DFT results

We ran r2SCAN meta-GGA on tetragonal YOF [P4/nmm, No. 129] (at 300 K) and found that its lattice thermal conductivity along the a axis is 6.8 W/(m K), its lattice thermal conductivity along the b axis is 6.8 W/(m K) and its phonon thermal conductivity parallel to c is 3.8 W/(m K).